2 H added to a regular Si-Si bond near the interface of SiO2 on Si-strained Si0.75Ge0.25(001), located in Si0.75Ge0.25, interface 1 at a distance of 1.5 Å by HSE06 (remark: one site in one model; includes a wider rearrangement of the stack; its depth differs with its charge; not checked against measurements) => Eb relative to 2 free H atoms (positive if bound), at fixed charge q = 0 3.90 eV, binding energy relative to 2 free H atoms (positive if bound), Fermi level at the VBM of Si0.75Ge0.25 3.90 eV, binding energy relative to 2 atomic H (positive if bound), Fermi level at the center of the Si0.75Ge0.25 bandgap 3.90 eV, binding energy of 2 H atoms with respect to free atoms, positive for bound, Fermi level at the Si0.75Ge0.25 conduction-band edge 3.90 eV
hydroxylated bixbyite In2O3(111), with 3.4 bridging OH per nm², C atom (in C5HF6O2; bonded to 3 F and C; C-F 1.33 to 1.37 Å, C-C 1.54 Å) of reacted hexafluoroacetylacetone (enol) (split into C5HF6O2 (on In) and H (on O)), coverage 0.56 per nm² by r2SCAN ΔSCF on r2SCAN+rVV10 geometries (remark: its lab check passed, but had no case like this; other products may be lower; less sure, as electrons probably drifted into a level that the hole pulls down) => C 1s BE (vs. E_vac of the adsorbate-free surface, one-point calibration to experiment) 297.03 eV